Simulation summary

r²SCAN+DMFT at 600 K with a fixed double counting gives Rh5Co3 (Amm2) (double counting: fixed, bands: r2scan, kelvin: 600) a magnetic-ion contribution to the states at the poorer edge of the DMFT gap (0 if there is no gap or a wide band sets it) of 0.00 %.
DFT (r2SCAN) predicts that Zn2HfMg (Cmcm) has a ρ_calc of 7.73 g/cm³, a formation energy with respect to competing phases of 21 meV per atom, a cohesive energy of 2.95 eV atom⁻¹ and an electronic density of states at the Fermi level N(EF) of 0.52 per eV per atom.
DFT (r2SCAN) predicts that AgIr (R-3m) has a ρ_calc of 16.05 g/cm³, a formation energy with respect to competing phases of 196 meV per atom, a cohesive energy of 4.80 eV atom⁻¹ and an electronic density of states at the Fermi level N(EF) of 0.79 per eV per atom.
DFT (r2SCAN) predicts that VDyO4 (Pbcn) (remark: 4f moments left out) has a net magnetization of 0.00 Bohr magnetons per atom.
a test of r²SCAN's magnetic order (no splitting calculated) gives AgOF (P-1) (remark: not an altermagnet) a HSE06 mean altermagnetic band splitting of 0.000 eV.
DFT (r2SCAN) gives AlCr3C (Pm-3m) a G-modulus of 138 GPa and a Young's modulus (Y) of 321 GPa.
r²SCAN+rVV10 predicts that BiAg2GeO5 (P21/c) has a maximum magnetic moment on an individual atom of 0.37 Bohr magnetons, a volume magnetization μ0M of 0.00 T and a magnetic energy difference ΔE = E_other − EFM (lowest-energy other order) of -19 meV per magnetic atom.
r²SCAN+rVV10 gives CrBiBPTe6 (P1) a cell volume per atom of 30.4 A^3/atom.